DFT results

compound, space group, functional, remark, formation energy per atom [eV per atom]
SnSbAs2, Cm, PET-OMAD-S (machine-learned potential), -, -0.04
In4PAs2Sb, I-4, rSCAN, doubtful: it includes the strain energy of another functional's geometry, -0.33
CaYNi2, P4/mmm, HSE, -, -0.18
In3GaN3Sb, Cm, r²SCAN, -, 0.11